Calculated properties

K2CoH7 (space group P3m1, #156)
functional: PBE
total magnetic moment per atom: 0.00 μB/atom

TlAg2PO4 (space group I-42m)
functional: HSE06
total magnetic moment per atom: 0.00 μB/atom

Li5Mn3O8 (space group P1, #1)
functional: r²SCAN+U
remark: the magnetic order is undecided
total magnetic moment per atom: 0.62 μB/atom

potassium tellurite (space group P-3, #147)
functional: PBE
total magnetic moment per atom: 0.00 μB/atom

Ba4N2Te (space group P2/m, #10)
functional: r2SCAN
total magnetic moment per atom: 0.00 μB/atom

AlSbO2F4 (space group P2_1/c, #14)
functional: r2SCAN
total magnetic moment per atom: 0.00 μB/atom

LaTiSbO6 (space group P312, #149)
functional: r2SCAN
total magnetic moment per atom: 0.00 μB/atom

ScPdBe (space group Pnma, #62)
functional: r2SCAN
total magnetic moment per atom: 0.00 μB/atom